DFT results

| formula | symmetry | method | result |
|---|---|---|---|
| ScGaTe3 | Cmc21 | rev-vdW-DF2 | magnetization M 0.0 μB/atom |
| BaCd15O16 | Im-3m | HSE06 hybrid DFT | crystallographic density Dx 8.00 g/cm3; decomposition energy ΔEd (compound minus competing phases) 30 meV atom⁻¹ |